Relaxed structures from a DFT study of Al on Mg's site in MgZn3Se4 (P-43m)

They can include metastable forms and reference structures, such as a clean host or a free molecule. Learned potentials proposed many of the starting structures, and made any amorphous part.

A periodic cell (AlMg5Se24Zn18, charge +1), relaxed in r2SCAN:
48
Lattice="-5.7376 -5.7376 5.7376 -5.7376 5.7376 5.7376 -5.7376 0 -11.4751" pbc="T T T"
Zn -8.603 0.049 -8.605
Se -7.229 1.496 -7.183
Zn -8.608 -2.877 -5.779
Al -11.475 -5.716 -5.734
Mg -5.753 0.012 -5.71
Zn -8.616 2.888 -5.691
Se -10.073 -4.331 -4.332
Se -7.23 -1.498 -4.283
Se -10.005 1.464 -4.269
Zn -11.515 -2.868 -2.862
Zn -8.599 -0.019 -2.868
Zn -2.869 -0.047 -2.871
Zn -11.428 2.888 -2.882
Zn -5.73 2.853 -2.862
Se -7.22 -4.28 -1.505
Se -10.003 -1.503 -1.487
Se -4.296 -1.457 -1.468
Se -12.922 1.495 -1.5
Se -7.211 1.462 -1.474
Se -10.016 4.287 -1.453
Zn -8.604 -2.9 -0.007
Mg -11.449 0.006 -0.029
Mg -5.756 0.008 0.023
Zn -8.602 2.862 -0.005
Se -1.4 -1.382 1.392
Se -7.191 4.286 1.448
Se -9.986 -4.281 1.494
Se -12.914 -1.462 1.455
Se -7.205 -1.504 1.478
Se -9.992 1.463 1.463
Se -4.286 1.495 1.498
Zn -11.477 2.855 2.848
Zn -5.7 -2.868 2.858
Zn -14.333 -0.052 2.864
Zn -8.604 -0.019 2.858
Zn -5.78 2.887 2.877
Se -4.257 -1.453 4.247
Se -7.14 -4.329 4.336
Se -9.981 -1.495 4.272
Se -7.204 1.461 4.264
Mg -11.457 0.01 5.702
Mg -5.739 0 5.74
Zn -8.601 2.884 5.679
Zn -8.61 -2.872 5.776
Se -7.225 -1.454 7.225
Se -9.984 1.497 7.179
Zn -8.607 0.056 8.6
Se -10.075 -1.379 10.076

A periodic cell (AlMg5Se24Zn18, charge -1), relaxed in r2SCAN with forces of up to 0.12 eV/Å left:
48
Lattice="-5.7376 -5.7376 5.7376 -5.7376 5.7376 5.7376 -5.7376 0 -11.4751" pbc="T T T"
Zn -8.462 0.05 -8.739
Se -10.012 4.245 -7.189
Se -7.224 1.464 -7.14
Zn -9.395 -3.649 -6.688
Al -11.05 -5.297 -6.023
Mg -11.394 -0.017 -5.734
Zn -8.618 2.838 -5.675
Mg -5.837 -0.063 -5.614
Se -12.693 4.507 -4.503
Se -7.319 -1.568 -4.272
Se -12.886 -1.509 -4.282
Se -9.978 1.453 -4.218
Se -10.036 -4.325 -4.011
Zn -11.438 2.99 -2.976
Zn -5.815 -2.794 -2.856
Zn -14.28 -0.019 -2.881
Zn -2.943 -0.039 -2.859
Zn -5.755 2.879 -2.85
Zn -8.525 -0.058 -2.848
Zn -11.481 -2.878 -2.739
Se -12.826 1.504 -1.597
Se -7.193 -4.261 -1.389
Se -4.284 -1.478 -1.415
Se -10.024 -1.416 -1.388
Se -7.208 1.487 -1.424
Se -10.047 4.241 -1.358
Zn -8.634 -2.86 0.026
Mg -5.747 0.007 0.035
Mg -11.513 0.074 0.041
Zn -8.622 2.845 0.06
Se -10.042 -4.27 1.487
Se -7.214 -1.48 1.495
Se -12.969 -1.436 1.512
Se -10.027 1.488 1.547
Se -4.261 1.502 1.46
Se -7.197 4.277 1.503
Zn -5.695 -2.89 2.898
Zn -8.607 -0.001 2.886
Zn -5.76 2.827 2.901
Zn -14.366 -0.045 3.034
Se -4.215 -1.327 4.116
Se -7.256 -4.304 4.266
Se -10.016 -1.453 4.291
Se -7.198 1.445 4.312
Zn -8.609 -2.853 5.744
Mg -11.442 0.033 5.792
Zn -8.485 2.972 5.761
Se -9.91 1.514 7.18

A periodic cell (AlMg5Se24Zn18, atomic moments summing to 0.5 μB), relaxed in r2SCAN:
48
Lattice="-5.7376 -5.7376 5.7376 -5.7376 5.7376 5.7376 -5.7376 0 -11.4751" pbc="T T T"
Zn -8.517 0.059 -8.666
Se -7.218 1.484 -7.147
Zn -9.19 -3.465 -6.258
Al -11.238 -5.499 -5.87
Mg -11.43 -0.002 -5.731
Zn -8.606 2.869 -5.673
Mg -5.816 -0.056 -5.635
Se -7.325 -1.569 -4.317
Se -12.921 -1.492 -4.276
Se -9.992 1.472 -4.239
Se -10.071 -4.346 -4.08
Zn -5.799 -2.789 -2.907
Zn -8.54 -0.06 -2.885
Zn -14.302 0.023 -2.897
Zn -2.902 -0.034 -2.864
Zn -5.738 2.859 -2.852
Zn -11.431 2.965 -2.935
Zn -11.511 -2.826 -2.759
Se -12.867 1.484 -1.562
Se -7.214 1.473 -1.456
Se -7.184 -4.256 -1.44
Se -4.282 -1.461 -1.449
Se -15.755 -1.435 -1.436
Se -10.004 -1.444 -1.425
Se -10.03 4.261 -1.396
Zn -8.624 -2.883 0.005
Mg -11.472 0.048 0.021
Mg -5.749 0.01 0.02
Zn -8.607 2.853 0.028
Se -1.291 -1.273 1.285
Se -10.016 -4.279 1.486
Se -7.227 -1.477 1.472
Se -12.936 -1.443 1.496
Se -10.006 1.489 1.516
Se -4.265 1.493 1.477
Se -7.189 4.285 1.481
Zn -5.709 -2.844 2.847
Zn -8.611 -0.005 2.876
Zn -5.755 2.863 2.882
Zn -14.308 -0.066 3
Se -4.246 -1.398 4.173
Se -7.175 -4.301 4.287
Se -9.994 -1.48 4.283
Se -7.19 1.461 4.282
Zn -8.535 2.938 5.705
Zn -8.605 -2.874 5.75
Mg -11.437 0.026 5.755
Se -9.941 1.524 7.184

A periodic cell (AlMg11Se48Zn36, charge +1), relaxed in r2SCAN:
96
Lattice="5.7376 11.4751 5.7376 5.7376 5.7376 -11.4751 -5.7376 11.4751 -5.7376" pbc="T T T"
Se 1.397 18.617 -15.813
Zn 2.882 11.461 -14.328
Zn 0.051 14.351 -14.334
Zn 2.875 17.175 -14.334
Se 4.263 12.959 -12.948
Se 1.469 15.755 -12.931
Al 5.741 5.751 -11.469
Mg -0.005 11.477 -11.473
Mg 5.737 11.508 -11.473
Zn 2.873 14.349 -11.464
Mg -0.006 17.214 -11.453
Mg 5.739 17.224 -11.472
Zn 2.856 20.073 -11.478
Zn 2.868 8.62 -11.422
Se 4.271 10.03 -10.006
Se 1.462 12.951 -10.008
Se -1.478 15.743 -9.997
Se 4.263 15.761 -10.005
Se 1.461 18.686 -10.004
Se 4.268 21.471 -10.013
Se 7.213 24.412 -9.997
Zn 2.87 5.792 -8.595
Zn -0.019 8.622 -8.589
Zn 5.687 8.618 -8.604
Zn -2.86 11.53 -8.602
Zn 2.861 11.493 -8.601
Zn 8.588 11.466 -8.621
Zn 0.008 14.357 -8.604
Zn 5.724 14.352 -8.616
Zn 2.857 17.218 -8.604
Zn 8.6 17.179 -8.609
Zn 5.73 20.078 -8.6
Zn 2.874 22.952 -8.621
Se 4.273 7.214 -7.192
Se 1.475 10.006 -7.213
Se 7.195 9.985 -7.23
Se -1.459 12.952 -7.198
Se 4.273 12.951 -7.208
Se 1.465 15.755 -7.195
Se 7.198 15.756 -7.204
Se 4.255 18.692 -7.197
Se 1.47 21.496 -7.217
Se 7.222 21.461 -7.189
Se 4.285 24.441 -7.233
Se 10.08 18.616 -7.129
Zn 2.882 2.885 -5.753
Zn -2.87 14.357 -5.783
Zn 8.608 14.354 -5.783
Mg -0.001 5.739 -5.74
Zn -2.862 8.614 -5.683
Zn 2.866 8.62 -5.725
Mg 0.019 11.476 -5.741
Mg 5.75 11.482 -5.746
Zn 2.867 14.345 -5.742
Mg -0.01 17.22 -5.722
Mg 5.721 17.224 -5.732
Zn 2.848 20.09 -5.736
Se 1.464 7.213 -4.272
Se -1.458 10.019 -4.266
Se 4.278 10.018 -4.271
Se 1.469 12.948 -4.274
Se 7.234 12.973 -4.287
Se -1.495 15.724 -4.277
Se 4.256 15.758 -4.266
Se 10.085 15.828 -4.339
Se 7.194 18.695 -4.258
Se 1.449 18.711 -4.238
Se 4.237 21.498 -4.248
Zn 0.049 2.882 -2.865
Zn 2.872 5.756 -2.873
Zn 0.009 8.612 -2.862
Zn 5.73 8.607 -2.868
Zn 2.869 11.48 -2.878
Zn -0.005 14.336 -2.88
Zn 5.736 14.352 -2.886
Zn 2.853 17.214 -2.862
Zn -0.047 20.092 -2.864
Se 1.467 4.292 -1.465
Se 4.266 7.213 -1.462
Se 1.468 10.024 -1.473
Se -1.487 12.939 -1.486
Se 4.277 12.954 -1.48
Se 1.461 15.734 -1.469
Se 7.225 15.761 -1.498
Se -1.474 18.673 -1.473
Se 4.239 18.704 -1.45
Se 1.397 21.567 -1.387
Zn 2.858 8.615 -0.012
Mg 5.741 11.486 -0.015
Zn 2.873 14.341 -0.006
Mg 0.001 17.203 0.003
Se 1.471 7.225 1.473
Se 4.269 10.019 1.463
Se 1.487 12.947 1.488
Se 7.213 12.959 1.459
Se 4.283 15.723 1.486

A periodic cell (AlMg5Se24Zn18, charge +1), relaxed in HSE06:
48
Lattice="-5.7376 -5.7376 5.7376 -5.7376 5.7376 5.7376 -5.7376 0 -11.4751" pbc="T T T"
Zn -8.607 0.051 -8.602
Se -7.223 1.49 -7.181
Zn -8.603 -2.87 -5.779
Mg -5.751 0.006 -5.711
Zn -8.612 2.887 -5.69
Se -10.085 -4.338 -4.352
Se -12.957 -1.454 -4.253
Se -7.228 -1.492 -4.28
Se -10.011 1.461 -4.275
Zn -11.512 -2.869 -2.863
Zn -8.601 -0.014 -2.866
Zn -2.869 -0.043 -2.869
Zn -11.427 2.889 -2.879
Zn -5.73 2.854 -2.863
Se -7.215 -4.284 -1.498
Se -10.006 -1.5 -1.488
Se -4.292 -1.457 -1.465
Se -12.921 1.493 -1.496
Se -7.207 1.461 -1.467
Se -10.016 4.29 -1.455
Se -15.813 -1.375 -1.395
Zn -8.604 -2.895 -0.007
Mg -11.452 0.003 -0.03
Mg -5.757 0.001 0.023
Zn -8.604 2.865 -0.004
Se -1.4 -1.377 1.394
Se -7.191 4.29 1.449
Se -9.988 -4.284 1.488
Se -12.917 -1.456 1.458
Se -7.204 -1.502 1.48
Se -9.999 1.46 1.459
Se -4.29 1.492 1.49
Zn -11.476 2.856 2.85
Zn -5.7 -2.867 2.859
Zn -14.338 -0.043 2.863
Zn -8.605 -0.015 2.858
Zn -5.781 2.89 2.875
Se -7.128 -4.336 4.346
Se -9.982 -1.492 4.272
Se -4.255 -1.455 4.251
Se -7.199 1.461 4.269
Al -5.74 -5.729 5.736
Mg -11.457 0.006 5.705
Mg -5.738 -0.005 5.736
Zn -8.601 2.886 5.681
Zn -8.61 -2.868 5.774
Se -9.988 1.493 7.175
Zn -8.605 0.054 8.598

A periodic cell (AlMg5Se24Zn18, net moment 1 μB), relaxed in HSE06:
48
Lattice="-5.7376 -5.7376 5.7376 -5.7376 5.7376 5.7376 -5.7376 0 -11.4751" pbc="T T T"
Se -7.207 1.488 -7.189
Zn -8.611 -2.872 -5.765
Mg -5.746 0.01 -5.728
Zn -8.608 2.875 -5.701
Se -10.064 -4.329 -4.323
Se -12.953 -1.453 -4.257
Se -7.212 -1.478 -4.282
Se -10.006 1.447 -4.271
Zn -11.495 -2.862 -2.867
Zn -8.602 -0.018 -2.867
Zn -2.874 -0.03 -2.876
Zn -11.436 2.879 -2.884
Zn -5.729 2.862 -2.861
Se -7.205 -4.273 -1.479
Se -10.003 -1.478 -1.465
Se -4.295 -1.459 -1.475
Se -12.923 1.494 -1.481
Se -7.207 1.463 -1.471
Se -10.01 4.286 -1.456
Zn -8.603 -2.88 -0.002
Mg -11.465 0.01 -0.016
Mg -5.746 0.006 0.01
Zn -8.605 2.869 -0.008
Se -1.407 -1.403 1.399
Se -7.203 4.284 1.445
Se -10.002 -4.275 1.473
Se -12.915 -1.461 1.468
Se -7.201 -1.484 1.469
Se -10.001 1.466 1.461
Se -4.287 1.486 1.471
Zn -5.715 -2.871 2.87
Zn -14.333 -0.03 2.867
Zn -8.608 -0.017 2.86
Zn -2.868 0.04 2.868
Zn -11.479 2.862 2.852
Zn -5.774 2.874 2.87
Se -7.153 -4.331 4.327
Se -10.003 -1.472 4.273
Se -4.261 -1.46 4.258
Se -7.206 1.447 4.266
Se -4.322 4.323 4.323
Mg -11.464 0.012 5.725
Mg -5.738 -0.013 5.736
Zn -8.6 2.879 5.691
Zn -8.606 -2.863 5.761
Se -10 1.495 7.182
Zn -8.608 0.045 8.603
Al -11.465 0.002 11.466

A periodic cell (AlMg5Se24Zn18, charge -1), relaxed in HSE06:
48
Lattice="-5.7376 -5.7376 5.7376 -5.7376 5.7376 5.7376 -5.7376 0 -11.4751" pbc="T T T"
Zn -8.458 0.052 -8.739
Se -10.012 4.238 -7.19
Se -7.221 1.466 -7.135
Zn -9.37 -3.62 -6.665
Al -11.042 -5.295 -6.039
Mg -11.395 -0.022 -5.734
Zn -8.614 2.846 -5.673
Mg -5.837 -0.068 -5.623
Se -12.695 4.505 -4.505
Se -7.314 -1.559 -4.277
Se -12.886 -1.507 -4.284
Se -9.985 1.453 -4.227
Se -10.049 -4.339 -4.008
Zn -11.437 2.995 -2.976
Zn -5.822 -2.795 -2.86
Zn -8.533 -0.059 -2.853
Zn -14.28 -0.018 -2.878
Zn -2.943 -0.04 -2.861
Zn -5.759 2.879 -2.848
Zn -11.479 -2.872 -2.741
Se -12.816 1.498 -1.595
Se -7.19 -4.266 -1.383
Se -4.288 -1.479 -1.419
Se -10.025 -1.416 -1.385
Se -7.204 1.477 -1.421
Se -10.043 4.24 -1.356
Zn -8.637 -2.862 0.028
Mg -5.745 0.001 0.036
Mg -11.513 0.071 0.041
Zn -8.621 2.842 0.06
Se -10.049 -4.276 1.487
Se -7.217 -1.476 1.493
Se -12.966 -1.43 1.512
Se -10.029 1.482 1.545
Se -4.265 1.5 1.455
Se -7.195 4.277 1.5
Zn -5.7 -2.882 2.902
Zn -8.606 0.001 2.891
Zn -5.76 2.827 2.9
Zn -14.364 -0.043 3.035
Se -4.218 -1.316 4.115
Se -7.26 -4.307 4.268
Se -10.017 -1.455 4.292
Se -7.194 1.444 4.317
Zn -8.608 -2.851 5.744
Mg -11.44 0.028 5.792
Zn -8.49 2.973 5.761
Se -9.918 1.513 7.183

A periodic cell (AlMg5Se24Zn18, net moment 1 μB), relaxed in HSE06:
48
Lattice="-5.7376 -5.7376 5.7376 -5.7376 5.7376 5.7376 -5.7376 0 -11.4751" pbc="T T T"
Se -7.007 -1.27 -10.202
Zn -8.508 0.046 -8.677
Se -7.22 1.471 -7.142
Zn -9.186 -3.455 -6.25
Al -11.233 -5.489 -5.882
Mg -11.427 -0.003 -5.734
Zn -8.616 2.862 -5.672
Mg -5.821 -0.057 -5.627
Se -7.334 -1.582 -4.338
Se -12.916 -1.479 -4.281
Se -9.999 1.457 -4.237
Se -10.075 -4.349 -4.083
Zn -5.811 -2.79 -2.906
Zn -8.528 -0.06 -2.891
Zn -14.305 0.02 -2.894
Zn -2.895 -0.038 -2.866
Zn -5.736 2.863 -2.851
Zn -11.431 2.967 -2.936
Zn -11.519 -2.826 -2.759
Se -12.867 1.482 -1.556
Se -7.179 -4.259 -1.428
Se -4.29 -1.46 -1.449
Se -15.763 -1.432 -1.433
Se -10.008 -1.433 -1.431
Se -7.204 1.47 -1.449
Se -10.035 4.272 -1.388
Zn -8.629 -2.882 0.006
Mg -5.748 0.008 0.021
Mg -11.471 0.052 0.022
Zn -8.61 2.848 0.03
Se -10.018 -4.286 1.487
Se -7.222 -1.476 1.47
Se -12.933 -1.443 1.485
Se -10.018 1.49 1.517
Se -4.27 1.489 1.479
Se -7.182 4.286 1.467
Zn -5.708 -2.849 2.845
Zn -8.608 0.003 2.876
Zn -5.766 2.861 2.887
Zn -14.301 -0.063 2.998
Se -4.248 -1.395 4.176
Se -7.173 -4.3 4.289
Se -9.992 -1.47 4.286
Se -7.191 1.454 4.297
Zn -8.534 2.947 5.713
Zn -8.604 -2.87 5.754
Mg -11.431 0.028 5.757
Se -9.938 1.519 7.181

A periodic cell (AlMg5Se24Zn18, charge +1), relaxed in DD-RSH-CAM:
48
Lattice="-5.7376 -5.7376 5.7376 -5.7376 5.7376 5.7376 -5.7376 0 -11.4751" pbc="T T T"
Zn -8.603 0.052 -8.605
Se -7.219 1.487 -7.172
Zn -8.608 -2.875 -5.779
Al -11.475 -5.721 -5.734
Mg -5.752 0.007 -5.71
Zn -8.616 2.89 -5.691
Se -10.083 -4.34 -4.342
Se -7.223 -1.49 -4.289
Se -10.015 1.455 -4.279
Zn -11.515 -2.866 -2.862
Zn -8.599 -0.015 -2.868
Zn -2.869 -0.043 -2.871
Zn -11.427 2.89 -2.882
Zn -5.73 2.855 -2.862
Se -7.21 -4.289 -1.494
Se -10.009 -1.496 -1.481
Se -4.302 -1.449 -1.461
Se -12.912 1.486 -1.49
Se -7.201 1.453 -1.463
Se -10.023 4.295 -1.447
Zn -8.604 -2.898 -0.007
Mg -11.449 0.001 -0.029
Mg -5.756 0.003 0.023
Zn -8.602 2.864 -0.005
Se -12.908 -1.454 1.449
Se -1.393 -1.374 1.386
Se -7.184 4.294 1.442
Se -9.997 -4.29 1.484
Se -7.198 -1.496 1.472
Se -10.002 1.454 1.452
Se -4.297 1.486 1.487
Zn -11.477 2.857 2.848
Zn -5.7 -2.866 2.858
Zn -14.333 -0.049 2.864
Zn -8.604 -0.016 2.858
Zn -5.78 2.889 2.877
Se -7.129 -4.338 4.347
Se -9.987 -1.488 4.278
Se -4.263 -1.446 4.253
Se -7.194 1.452 4.275
Mg -11.457 0.005 5.702
Mg -5.739 -0.005 5.74
Zn -8.601 2.886 5.678
Zn -8.61 -2.87 5.776
Se -7.219 -1.446 7.219
Se -9.994 1.487 7.168
Zn -8.607 0.059 8.6
Se -10.081 -1.371 10.082

A periodic cell (AlMg5Se24Zn18, net moment 1 μB), relaxed in DD-RSH-CAM with forces of up to 0.14 eV/Å left:
48
Lattice="-5.7376 -5.7376 5.7376 -5.7376 5.7376 5.7376 -5.7376 0 -11.4751" pbc="T T T"
Zn -8.502 0.045 -8.678
Se -7.211 1.464 -7.136
Zn -9.17 -3.44 -6.237
Al -11.232 -5.487 -5.885
Mg -11.426 -0.001 -5.732
Zn -8.616 2.857 -5.672
Mg -5.827 -0.063 -5.627
Se -7.345 -1.592 -4.364
Se -12.912 -1.472 -4.288
Se -10.006 1.45 -4.237
Se -10.079 -4.354 -4.088
Zn -5.817 -2.788 -2.913
Zn -8.527 -0.064 -2.898
Zn -14.305 0.023 -2.887
Zn -2.898 -0.038 -2.867
Zn -5.737 2.863 -2.853
Zn -11.434 2.971 -2.936
Zn -11.519 -2.823 -2.759
Se -12.854 1.48 -1.545
Se -7.171 -4.263 -1.423
Se -4.3 -1.458 -1.443
Se -15.769 -1.431 -1.424
Se -10.012 -1.424 -1.425
Se -7.201 1.462 -1.446
Se -10.042 4.279 -1.381
Zn -8.63 -2.883 0.005
Mg -5.749 0.007 0.021
Mg -11.469 0.053 0.023
Zn -8.61 2.848 0.03
Se -10.027 -4.294 1.478
Se -7.214 -1.472 1.466
Se -12.928 -1.436 1.475
Se -10.024 1.486 1.514
Se -4.276 1.479 1.474
Se -7.175 4.292 1.462
Zn -5.704 -2.849 2.852
Zn -8.608 0.004 2.876
Zn -5.765 2.857 2.888
Zn -14.299 -0.062 2.999
Se -4.249 -1.382 4.187
Se -7.172 -4.307 4.294
Se -10 -1.465 4.291
Se -7.187 1.447 4.305
Zn -8.533 2.947 5.715
Zn -8.606 -2.871 5.754
Mg -11.43 0.029 5.757
Se -6.996 4.477 6.997
Se -9.942 1.513 7.177

A periodic cell (AlMg5Se24Zn18, charge -1), relaxed in DD-RSH-CAM with forces of up to 0.13 eV/Å left:
48
Lattice="-5.7376 -5.7376 5.7376 -5.7376 5.7376 5.7376 -5.7376 0 -11.4751" pbc="T T T"
Zn -8.449 0.058 -8.743
Se -10.018 4.238 -7.185
Se -7.205 1.464 -7.135
Zn -9.314 -3.559 -6.584
Al -11.033 -5.28 -6.069
Mg -11.396 -0.012 -5.728
Zn -8.612 2.843 -5.676
Mg -5.846 -0.078 -5.632
Se -12.688 4.517 -4.521
Se -7.337 -1.58 -4.317
Se -12.886 -1.493 -4.289
Se -4.328 1.446 -4.261
Se -9.988 1.451 -4.227
Se -10.049 -4.343 -4.017
Zn -11.439 3.007 -2.98
Zn -5.839 -2.802 -2.876
Zn -8.541 -0.071 -2.867
Zn -14.291 -0.008 -2.863
Zn -2.95 -0.046 -2.866
Zn -11.474 -2.858 -2.751
Zn -5.761 2.874 -2.847
Se -12.8 1.495 -1.582
Se -7.183 -4.271 -1.375
Se -4.308 -1.483 -1.423
Se -10.024 -1.413 -1.378
Se -7.201 1.457 -1.424
Se -10.045 4.247 -1.353
Zn -8.638 -2.869 0.036
Mg -5.747 -0.008 0.035
Mg -11.504 0.071 0.044
Zn -8.617 2.836 0.055
Se -4.277 1.488 1.446
Se -7.206 -1.478 1.497
Se -12.959 -1.426 1.501
Se -10.031 1.477 1.542
Se -7.187 4.278 1.494
Zn -5.694 -2.892 2.919
Zn -8.608 -0.004 2.895
Zn -5.762 2.817 2.902
Zn -14.353 -0.04 3.032
Se -4.224 -1.297 4.127
Se -7.267 -4.316 4.271
Se -10.031 -1.45 4.302
Se -7.198 1.435 4.326
Zn -8.611 -2.852 5.746
Mg -11.436 0.034 5.799
Zn -8.495 2.976 5.762
Se -9.921 1.51 7.183

A periodic cell (AlMg5Se24Zn18, net moment 1 μB), relaxed in DD-RSH-CAM with forces of up to 0.11 eV/Å left:
48
Lattice="-5.7376 -5.7376 5.7376 -5.7376 5.7376 5.7376 -5.7376 0 -11.4751" pbc="T T T"
Se -7.192 1.417 -7.194
Se -10.018 4.191 -7.174
Zn -8.658 -2.927 -5.774
Mg -5.757 -0.044 -5.715
Zn -8.593 2.793 -5.702
Se -7.241 -1.506 -4.278
Se -10.025 1.42 -4.263
Se -10.028 -4.298 -4.202
Zn -11.456 2.947 -2.963
Zn -5.76 -2.887 -2.864
Zn -2.933 -0.028 -2.879
Zn -5.76 2.88 -2.863
Zn -11.517 -2.863 -2.831
Zn -14.384 0.021 -2.816
Zn -8.607 -0.024 -2.848
Se -4.302 -1.48 -1.452
Se -12.911 1.519 -1.521
Se -7.207 -4.273 -1.424
Se -10.032 -1.459 -1.441
Se -7.2 1.451 -1.45
Se -10.017 4.258 -1.441
Zn -8.629 -2.865 0.02
Mg -11.493 0.039 -0.025
Mg -5.759 -0.026 0.014
Zn -8.593 2.863 0.021
Se -12.944 -1.45 1.443
Se -10.056 -4.279 1.46
Se -7.2 -1.494 1.496
Se -4.297 1.437 1.462
Se -10.023 1.46 1.465
Se -7.186 4.287 1.485
Zn -2.787 -0.007 2.775
Zn -5.718 -2.923 2.917
Zn -14.325 -0.037 2.924
Zn -8.628 -0.022 2.865
Zn -5.772 2.808 2.883
Se -4.232 -1.447 4.225
Se -7.305 -4.274 4.293
Se -10.057 -1.438 4.29
Se -7.215 1.419 4.293
Al -5.488 -5.475 5.468
Mg -5.72 -0.041 5.721
Zn -8.518 2.944 5.721
Zn -8.676 -2.835 5.779
Mg -11.456 0.049 5.782
Se -6.978 4.489 6.968
Se -7.22 -1.454 7.217
Se -9.948 1.519 7.189
